First-principles data

| crystal | symmetry | method | formation energy per atom [eV/atom] |
|---|---|---|---|
| CdAt2 | No. 186 | r2SCAN+rVV10 | -0.8 |